DFT results

We ran HSE on Br (space group Cmce) and found that its theoretical smallest direct gap is 2.57 eV and its theoretical energy gap including spin-orbit interaction is 2.48 eV.